Calculated properties

[GGA-PBEsol] Ti3C2Ge (space group P63/mmc), P = 1.5 GPa: N(E) within ~0.4 eV of EF = 0.303 states/eV per atom